Within PBEsol ΔSCF on r2SCAN+rVV10 geometries, a C atom (in a molecule with no bond to the surface; bonded to 3 H and Si; one of 3 alike) of intact adsorbed SiMe3(NMe2) on α-cristobalite SiO2 (101) with silanol number αOH = 4.9 nm⁻² (single silanols) (adsorbate coverage of 0.61 per nm²) (remark: not checked against measurements) is found to have a shift in carbon 1s binding energy from its value for C bonded to 3 H and one Si in N,N-dimethyltrimethylsilylamine vapour of 0.00 eV.

Within RPBE ΔSCF on r2SCAN+rVV10 geometries, a C atom (bonded to 3 H and Al, and to Ir of the surface) of intact adsorbed AlMeCl2 on pristine Ir(111) (adsorbate coverage of 0.98 per nm²) (remark: not checked against measurements) is found to have a core-level C 1s binding-energy shift (relative to C bonded to 3 H and Al in gaseous AlMeCl2, after adding the adsorbate-free surface's work function) of -1.36 eV.

A C atom (bonded to N and 3 C; one of 2 alike) of intact adsorbed SiH2(NHtBu)2 on pristine α-Al2O3(0001) (adsorbate coverage of 0.73 per nm²) was studied in PBEsol ΔSCF on r2SCAN+rVV10 geometries (remark: not checked against measurements; partly dissociated, with a bond stretched by over 18%; a bond of the surface opens), where its core-level C 1s binding-energy shift (relative to C bonded to N and 3 C in gaseous SiH2(NHtBu)2) equals -0.28 eV.

A C atom (bonded to 2 H and 2 C) of intact adsorbed Si(nPr)Cl3 on hydroxylated monoclinic HfO2(-111) surface (2.3 terminal OH/nm², 2.3 bridging OH/nm²) (adsorbate coverage of 0.76 per nm²) was studied in r2SCAN ΔSCF on r2SCAN+rVV10 geometries (remark: not checked against measurements; at best metastable, as a reacted form is lower), where its core-level C 1s binding-energy shift (relative to C bonded to 2 H and 2 C in gaseous Si(nPr)Cl3) equals -0.99 eV, its initial-state part of the C 1s shift (relative to C bonded to 2 H and 2 C in gaseous Si(nPr)Cl3) equals -0.12 eV and its final-state (screening) part of the C 1s shift (relative to C bonded to 2 H and 2 C in gaseous Si(nPr)Cl3) equals -0.87 eV.